DFT results

In₂SrSe₂S₂ [F222] / HSE06 / computed min. direct gap: 3.00 eV
MgS [P6₃/mmc] / HSE06 / HSE06 lattice thermal conductivity in the a direction at 300 K from the phonon BTE: 13.05 W/m·K / lattice thermal conductivity along the b axis at 300 K from the Boltzmann transport equation with HSE06: 13.05 W/m·K / phonon thermal conductivity along c at 300 K from Boltzmann transport calculations with the HSE06 hybrid functional: 24.20 W/m·K / thermal-conductivity-weighted median phonon mean free path at 300 K from HSE06 BTE calculations: 48.1 nm / average isotopically pure lattice thermal conductivity at 300 K (BTE, HSE06): 17.10 W/m·K / 4ph share of the total scattering rate of heat-carrying phonons at 300 K (HSE06 phonon BTE): 12.8 %
Cd4SnGe2SiAs8 [P1] / AMSET (on HSE06's bands) / μn (photodiode): 6244.9 cm²/(V s) / hole mobility in the photodiode: 516.2 cm²/(V s)
FeMnSi₂ [P2₁] / r2SCAN / G: 109 GPa / Young's modulus of elasticity: 276 GPa
Bi₃SnSb₆ [R3̄m] / r2SCAN+rVV10 / incompressibility: 37 GPa
stannite CdCu₂SiTe₄ / HSE06+D3 / formation energy from the elements: -0.22 eV/atom
ReOsGaAl2Si [C2] / HSEsol / computed electronic band gap: 1.40 eV
Al₃Zn₅Ag₃ [P3m1] / r2SCAN / formation energy from the elements: 0.07 eV/atom
InN(011̄2) slab [R3m] / r2SCAN / surface energy: 1.84 J/m²
MoDyO₃ [Pnma], temperature: 300 / Boltzmann equation in r2SCAN+U / mean phonon Γ/ω (r2SCAN+U, 300 K): 7.0 % / relative contribution of phonon coherences to the lattice thermal conductivity at 300 K (BTE, r2SCAN+U): 29.00 %
CoLiO₂(102) slab [Pnma], no spin / r2SCAN / surface energy: 1.54 J/m²
ZnNi₂Mn₃ [P4/mmm] / r2SCAN / maximum magnetic moment on an individual atom: 3.78 μ_B / μ0M: 1.99 T / magnitude of the spin polarization at the Fermi level: 15 % / E(lowest non-FM order) − E(FM): 83 meV per magnetic atom